Computed values

| Compound | Symmetry | Case | Functional | Remark | Result |
|---|---|---|---|---|---|
| baddeleyite-type HfO$_2$ | - | complex formed by a substitutional tungsten impurity at the hafnium site and a substitutional barium impurity at the hafnium site, charge -2, spin 1, about C1 symmetry, nucleus: W with 7 O at 1.94 to 2.27 Å, part of the defect and with the most spin | r2SCAN on HSE06 geometries | - | atomic spin population (Voronoi partitioning) 1.423 electrons |
| Zr(NMe2)4 adsorbed on β-Si3N4(0001) with 6.0 OH and 6.0 NH per nm² | - | coverage 0.67 × 10¹⁴ cm⁻², molecular state | RPBE-D3//r2SCAN+rVV10 | not checked against measurements; the surface is metastable, as it has a lower form; at best metastable, as a reacted form is lower in r2SCAN+rVV10 | electronic adsorption energy ΔE$_{ads}$, exothermic negative -0.95 eV |
| wet-etch step in which H$_3$PO$_4$ and H$_3$O⁺ in water jointly break the Si-O bond of the SiO$_2$ cluster model Si(OSiH$_3$)$_2$(OH)-OH | - | associative route in 1 M pre-associated etchant with 3 extra explicit solvent waters | ωB97M-V/SMD//B3LYP-D4 | this method missed its lab check; the change with temperature is unreliable | maximum Gibbs energy rise from the reactants or any minimum to a later transition state at 80 °C 80.5 kJ/mol; log10(k$_{Eyring}$/s⁻¹) per bond at 80 °C with 1 mol/L pre-associated etchant 1.0; maximum Gibbs energy rise from the reactants or any minimum to a later transition state at 160 °C 97.5 kJ/mol; log10(k$_{Eyring}$/s⁻¹) per bond at 160 °C with 1 mol/L pre-associated etchant 1.2 |
| transition state for gas-phase ligand exchange between MoCl$_4$ and Al(C$_2$H$_5$)$_3$ to give Mo(C$_2$H$_5$)Cl$_3$ and Al(C$_2$H$_5$)$_2$Cl | - | S = 1 pathway, step 2 of 2 | ωB97X-V | - | Al–Cl separation for the bond created by the reaction 2.23 Å; MBO of the Al–Cl bond that forms in the reaction 0.73 |
| Ga$_2$O$_3$ | C2/m | brittle cleavage on a (100) plane containing an interstitial hydrogen layer, β-Ga2O3 prototype (b shortest, a longest, β = 104°), H density 5.64 per nm² = 1 per in-plane primitive cell, neutral cell, interplanar spacing at the cut 1.83 Å, symmetric O termination | PBEsol on rescaled r2SCAN geometries | not checked against measurements | change in relaxed cleavage energy per hydrogen atom (energy of segregation from the crystal to the cleaved surface, negative means embrittlement) -0.47 eV; relative change in relaxed cleavage energy compared with the pristine crystal -34.5 %; Griffith work of fracture after relaxation (both fracture surfaces together) 0.801 J/m2 |
| silicon oxycarbide (amorphous, 9 at% C, 0 at% H, model formula Si$_{42}$C$_{10}$O$_{64}$) | - | reaction Si-C + CH3OH → Si-OCH3 + H-C of one molecule with one Si-C bond, single typical site, bond length 1.92 Å, target Si coordination: 2 O and 2 C, leaving C coordination: 4 Si, angles to the bond at C: 100°, 110°, 113° | PBE0-D3(BJ) on r2SCAN+rVV10 geometries | the glass is a bond-switching model | calculated zone-center band gap of the bare supercell before adding the molecule 6.71 eV; calculated Γ-point electronic gap of the cell in the initial state (molecule in place, not yet reacted) 5.94 eV; calculated zone-center band gap of the transition-state supercell 6.27 eV; calculated E$_g$(Γ) of the product cell 6.65 eV |
| O$_2$ on the Si/Ti-terminated C54 TiSi$_2$(131) surface (a < b < c setting) | - | - | RPBE//rev-vdW-DF2 | the same calculation in rev-vdW-DF2 missed its lab check; some starts fell apart, so it may be short-lived | adsorbate binding energy (negative = attractive) -2.50 eV; formation energy (reference species: H$_2$O(g), H$_2$(g)) 2.22 eV |
| CH$_3$C(C)CH* → CH$_2$C(C)CH* + H* step on the (101) face of Al/Cu-terminated θ-CuAl$_2$ | - | - | harmonic transition-state theory on r2SCAN+rVV10//rev-vdW-DF2 | the same calculation in rev-vdW-DF2 missed its lab check on barriers | log10 of the forward rate coefficient in s⁻¹ at 200 °C -0.9; log10 of the forward rate coefficient in s⁻¹ at 300 °C 1.5; log10 of the forward rate coefficient in s⁻¹ at 400 °C 3.2; log10(k$_{rev}$/s⁻¹) at 300 °C, per site at unit coverages 4.5 |
| aluminum and phosphorus co-doped HfO$_2$, monoclinic P21/c polymorph, 9.38% and 9.38% of cation sites respectively | - | fully relaxed, single Hf$_{26}$Al$_3$P$_3$O$_{64}$ SQS | hybrid DFT (HSE06) | not checked against measurements | average ion-clamped dielectric constant ε$_∞$ 3.99 |
| CHCHCCHCH$_2$CHC on the (111) surface of platinum | - | - | rev-vdW-DF2 | - | net Bader charge of the adsorbate -0.27 e; adsorption-induced work function change at a coverage of one adsorbate per 1.29 nm² -1.08 eV; ω$_{max}$ of the adsorbate (harmonic) 3032 1/cm |
| borosilicate glass (4 B : 15 Si) with a single Mg interstitial | - | +2 charge state, Fermi level at the middle of the gap, averaged over supercells using the most stable site in each | HSE06 on r2SCAN geometries | not checked against measurements; the glass is a bond-switching model | solution energy referenced to the isolated Mg atom -1.75 eV |
| aqueous-phase Si–Si bond scission in the Si(SiH$_3$)$_3$-SiH$_3$ cluster model of Si through acid hydrolysis by H$_3$O⁺ | - | 3 more waters included explicitly, 1 mol dm⁻³ etchant, proceeds dissociatively | ωB97M-V/C-PCM//B3LYP-D4 | this method missed its lab check; the change with temperature is unreliable; probably too high, as the hydronium must stay beside the bond | log10 of the per-bond transition state theory rate in s⁻¹ at 80 °C in 1 M etchant -19.3; log10 of the per-bond transition state theory rate in s⁻¹ at 160 °C in 1 M etchant -14.9 |
| reaction MoHCp2* → MoCp2* + H* on Si-terminated hexagonal MoSi2(10-11) | - | - | harmonic transition-state theory on rev-vdW-DF2 | this method missed its lab check on barriers; the surface itself rearranges | log10 of the forward rate coefficient in s⁻¹ at 200 °C 10.3; log10 of the forward rate coefficient in s⁻¹ at 300 °C 10.9; log10 of the forward rate coefficient in s⁻¹ at 400 °C 11.2; log10(k$_{rev}$/s⁻¹) at 300 °C, per site at unit coverages 4.2 |
| first intermediate in the aqueous cleavage of the Si-Ge bond of SiH-Ge at a corner of a ten-atom cage cut from silicon and capped with H, as on a (111) face, with Si elsewhere (a cluster model of SiGe) by F⁻ | - | 3 further explicit waters, etchant at 1 mol/L, associative path; at this point: adduct | B3LYP-D4/C-PCM | - | silicon–germanium separation along the bond to the leaving group 2.576 Å; Si–F bond distance (new bond) 1.884 Å; ∠(new bond, bond to LG) 176 degrees |
| bixbyite-structure In$_2$O$_3$(111) fluorinated to 3.4 F per nm² | - | ligand transfer F* + HI → I* + HF, which hands I to a top In atom (originally bonded to 3 O and 3 F), 1.78 nm² surface cell | r2SCAN+rVV10 | this method missed its lab check on barriers; the reagent may bind far more strongly at the surface's O | ΔE‡ relative to the adsorbed state 0.56 eV; overall barrier including desorption (largest rise from any state to a later one) 1.12 eV |
| entrance-channel complex of the gas-phase PtCl2(CO)2 + CH3SH → Pt(CH3S)Cl(CO)2 + HCl protolysis | - | singlet | r2SCAN-D4//ωB97X-D3(BJ) | not checked against measurements | enthalpy minus the summed enthalpies of the isolated reactants, all at 298 K -22.7 kJ/mol |
| gaseous AlOI | - | name: iodooxoaluminium | binary-encounter-Bethe (BEB) theory on Hartree-Fock orbitals with an ωB97M-V threshold | this method missed its lab check | peak total electron-impact ionisation cross-section 9.37 Å² |
| reaction SiH$_3$Cl* → SiH$_2$Cl* + H* on Si-terminated NiSi$_2$(111) precovered with 7.8 CO per nm² | - | surface cell area 1.15 nm² | harmonic transition-state theory on optB88-vdW//rev-vdW-DF2 | the same calculation in rev-vdW-DF2 missed its lab check on clean surfaces' barriers; the layer has a lower arrangement that the search missed; the surface itself rearranges; counts from the reactant's rearranged layer; the layer is metastable | log10 γ (reaction probability per gas-phase collision with the surface, no blocking by the layer, 300 °C) -8.3 |
| amorphous SiO$_2$ with 4.1 OH/nm² | - | reaction O-H* + O-Sb(NMe2)2* → (O)2Sb(NMe2)* + HNMe2 (later ligand exchange; following O-H* + Sb(NMe2)3 → O-Sb(NMe2)2* + HNMe2; the grafted Sb is bonded to one O of the surface), 1.45 nm² surface cell | r2SCAN+rVV10 | may be largely strain; one patch of a glass that a learned potential made | zero-point correction to ΔE$_{rxn}$, to the separated products -0.03 eV |
| solid Y(bipy)(C6H9O2)3 (C6H9O2 has SMILES CCC(=O)C=C(C)[O-]) | - | molecular solid in P21/c, primitive cell of 4 formula units, assumed to pack like the corresponding erbium compound | PBE0-D4//rev-vdW-DF2 | the same calculation in rev-vdW-DF2 missed its lab check on differences between like compounds | E$_{sub}$ (no ZPE or thermal corrections) 193.2 kJ/mol; ΔH$_{subl}$ at 298 K (est., static energy less 2RT) 188.2 kJ/mol; static sublimation energy (D4 dispersion term only) 192.7 kJ/mol |
| interstitial Ag atom in a-SiOₓ (x = 1.5) | - | +1 charge state, Fermi level at the middle of the gap, averaged over supercells using the most stable site in each | r2SCAN+rVV10 on r2SCAN geometries | not checked against measurements; the glass is a bond-switching model | solution energy relative to bulk Ag 2.36 eV; solution energy referenced to the isolated Ag atom -0.81 eV |
| Ru(0001) with no preadsorbed species | - | band of the C-H stretch of CH3 bonded to N (the 4th highest in wavenumber of 7 such; 5 modes per cell) at the reacting site after the step Ta(NMe2)5 → Ta(NMe2)4* + NMe2*, cell area 1.0 nm² | r2SCAN+rVV10 | such values missed their lab check in r2SCAN+rVV10; the product may have lower forms | harmonic vibrational frequency (intensity-weighted average) 2964 1/cm; anharmonicity-corrected wavenumber (Morse model) 2826 1/cm; harmonic frequency of the deuterated isotopologue (D replacing H) 2175 1/cm |
| Nb4N3 | I4/mmm | Ni on N's site, the lowest of the inequivalent sites | DFT (r2SCAN) | - | QTAIM atomic charge q(Ni) -1.36 e; local magnetic moment on Ni 0 μB; relaxation volume 9.3 Å3; shortest nickel-niobium distance 2.33 Å |
| amorphous GeSe$_2$ network | - | reaction Ge-Se + H2O → Ge-OH + H-Se of one molecule with one Ge-Se bond, one representative site, d(Ge–Se) = 2.4 Å, ∠Ge–Se–Ge = 101°, attacked Ge bound to 4 Se, leaving Se to 2 Ge | r2SCAN on r2SCAN+rVV10 geometries | barely checked against measurements; a learned potential made the glass; probably about 0.2 eV too low, to judge by coupled cluster on molecules; the highest of 2 saddles | barrier height ΔE‡ relative to the infinitely separated molecule and glass 1.20 eV; E$_{act}$ with respect to the molecule's most favorable state next to the bond 1.43 eV |